DFT results

1. a-InGaO (In:Ga = 2:1), In atom (bonded to 6 O at 2.12 to 2.29 Å), pristine, quenched model 7: LAK on r²SCAN geometries (remark: such values missed their lab check, which had only other elements; a learned potential made the glass) indium-115 quadrupolar coupling C_Q 137 MHz
2. a-InGaO (In:Ga = 1:1), In atom (bonded to 6 O at 2.06 to 2.42 Å), pristine, quenched model 5: LAK on r²SCAN geometries (remark: such values missed their lab check, which had only other elements; a learned potential made the glass) indium-115 quadrupolar coupling C_Q -95 MHz